Computed values

At the DFT (PBEsol) level, ordered Rb0.5K0.5C (Pnma) shows a lowest optical phonon at the zone centre (negative if imaginary) of 49.84 cm⁻¹.
At the DFT (PBEsol) level, Ir2Fe (C2/m) (remark: not the ground state) shows a lowest optical phonon at the zone centre (negative if imaginary) of 106.2 cm⁻¹.